| Compound | Symmetry | Case | Theory | Remark | Conduction-band effective mass [m_e] | experiment |
|---|---|---|---|---|---|---|
| LiCuIBr | R3m | - | LDA | - | 0.22 | - |
| aluminum orthoarsenate | P-42_1m | - | PBEsol | - | 0.34 | - |
| SnPbS4 | I-4 | - | PBEsol | - | 0.21 | - |
| gallium monophosphide | - | at 3 GPa | LDA | - | 0.31 | GaP (F-43m): electron mass 0.25 m_e (n-type, cyclotron mass, B along [100], pulsed-field cyclotron resonance) |
| Cd3Zn5S8 | P3m1 | - | r2SCAN+D4 | - | 0.21 | - |
| orthorhombic ZnSiN2 | Pna21 | -2% uniaxial strain along [001] | GLLB-SC | - | 0.34 | - |
| SnSi6C7 | R3m | +1% biaxial strain in the (0001) plane | GFN1-xTB (tight binding) | - | 0.73 | - |
| CuSbBr4 | - | sheet | PW91 | - | 0.36 | - |
| SnGeO2 | Cmc2_1 | at 1 GPa | rev-vdW-DF2 | - | 0.39 | - |
| NaLiNb2O6 | R3 | +1.5% uniaxial strain along [0001] | PBE | doubtful: the result may have an error that comes from the set-up or the analysis | 1.27 | - |
| hafnium titanium oxide (HfTi3O8) | P2 | +3% biaxial strain in the (001) plane | GFN1-xTB (tight binding) | doubtful | 4.47 | - |
| TiSiC2 | R3m | +2% biaxial strain in the (0001) plane | WC | doubtful | 0.97 | - |
| magnesium cadmium indium sulfide (MgCdIn4S8) | F-43m | on the lattice of MgCdIn4Se8 | r²SCAN | - | 0.13 | - |
| spinel cadmium aluminum oxide | Fd-3m | -0.8% uniaxial strain along [001] | LDA | - | 0.31 | - |
| InHF2 | P4/mmm | -2.4% biaxial strain in the (001) plane, other dimensions held | PBE | - | 0.31 | - |
| W3MoS2Se6 | P3m1 | +1.2% uniaxial strain along [11-20] | GFN1-xTB (tight binding) | doubtful | 0.64 | - |
| NiSnP2O8 | C2/m | - | LDA | doubtful | 2.73 | - |
| Sb2Cl3Br3 | Pm | - | r²SCAN | doubtful | 1.67 | - |
| barium lanthanum niobium oxide (Ba2LaNbO6) | C2/m | -1% biaxial strain in the (100) plane | PBEsol | - | 0.79 | - |
| gallium aluminum phosphide (GaAl4P5) | Cm | +2% biaxial strain in the (001) plane, other dimensions held | PBEsol | - | 0.34 | - |
| SnMgSiGeN4 | Cm | +1% biaxial strain in the (001) plane | PBEsol | - | 0.60 | - |
| pyrochlore indium digermanate | - | +1% biaxial strain in the (110) plane, other dimensions held | r²SCAN | - | 0.21 | - |
| scandium indium gallium oxide (Sc2InGaO6) | Cm | - | PBE | - | 0.45 | - |
| T-phase bismuth iron oxide | - | -0.8% biaxial strain in the (001) plane | LDA+U | - | 0.33 | - |
| 4H-GeC | P63mc | - | r²SCAN | doubtful | 0.32 | - |
| lithium bismuth titanium oxide (LiBiTi2O6) | R3 | - | PBE | doubtful | 1.61 | - |
| cesium thallium fluoride (CsTlF3) | Fm-3m | - | LDA | - | 0.59 | - |
| monoclinic HfO2 | P21/c | - | PBE | - | 1.44 | - |
| HgPbSSe | P3m1 | - | PBE | doubtful: the gap is so narrow that the bands may be inverted | 0.10 | - |
| BPO4 | I222 | +3% uniaxial strain along [100], other dimensions held | PBE+D3(BJ) | - | 0.59 | - |
| Ca2Mg4AsBi3 | Cm | +2.4% uniaxial strain along [001], other dimensions held | PBE | - | 0.04 | - |
| Al5P2As3 | Imm2 | on the lattice of Ga5P2As3 | r²SCAN | doubtful | 0.33 | - |